DFT results

| formula | functional | remark | energy of the penetration transition state with respect to the isolated atom [eV] | ΔETS (permeation, pristine-sheet adatom reference) [eV] |
|---|---|---|---|---|
| lone P atom on free-standing monolayer h-BN with one B vacancy whose 3 bordering atoms are exchanged for O | HSE06-D3(BJ) on r2SCAN+rVV10 geometries | r2SCAN+rVV10 missed the one such barrier measured; bonds of the sheet break open; partly strain, at r2SCAN+rVV10's lattice constant | 2.20 | 2.37 |